Task: estimate the r2SCAN+rVV10 result for the (001) facet of monoclinic Cs₂Cu₂MgI₃Br₃ (P2₁/m).
Answer: surface formation energy 0.18 J/m^2